First-principles data

| Formula | Symmetry | System | Theory | Result | experimental value |
|---|---|---|---|---|---|
| LaRu3Pb2 | P6/mmm | under 3 GPa | optB88-vdW | magnetic moment 0.09 μB/atom | - |
| ilmenite MgSnO3 | - | - | HSE06 | calculated electronic band gap 4.42 eV | MgSnO3 (phase not stated): optical gap 3.38 eV (film, direct allowed, spray-deposited from 1:1 Mg:Sn solution, annealed at 500 C, Tauc plot) |